Simulation summary

| Crystal | Symmetry | Case | Method | Result |
|---|---|---|---|---|
| rubidium lithium molybdate(101) surface | Cc | - | r2SCAN+rVV10 | E_surf 0.5 J/m² |
| Co5Cr(001) surface | Amm2 | - | learned potential, on a structure that it relaxed and DFT didn't | MLIP adsorption energy of H2O at the MLIP-relaxed geometry, without DFT relaxation -0.52 eV; MLIP adsorption energy of NH3 at the MLIP-relaxed geometry, without DFT relaxation -0.92 eV; MLIP adsorption energy difference (H2O minus NH3) on an MLIP-relaxed structure without DFT relaxation 0.40 eV |
| BiPbPd2(001) surface | Cm | - | BEEF-vdW, on RPBE's structures | energy of adsorption E_ad of oxygen at the BEEF-vdW level 1.38 eV; OOH adsorption energy (BEEF-vdW) 3.63 eV; ΔΔE_ads(O − OOH) from DFT with BEEF-vdW -2.25 eV |
| potassium oxalate | Pbam | - | HSE06 | calculated band-gap energy 4.4 eV |
| BaCd4Th | P6/mmm | - | r2SCAN | atomic volume 30 Å³/atom |
| α-tungsten carbide | - | dilute limit of Pd doping | r2SCAN | heat of solution of palladium on the tungsten sublattice 3.41 eV; solution energy of Pd on the W site at saturation 3.49 eV; change in supercell volume on replacing one tungsten atom with palladium 0.8 Å3; binding energy E_bind of the Pd–vacancy pair (Pd on the W sublattice) 1.23 eV |
| Br5Sn2Tl | I4/mcm | - | HSE06 | calculated band-gap energy 3.0 eV |
| Al3Ga3Nb2(111) surface | P-4m2 | - | r2SCAN | E_surf 1.7 J/m² |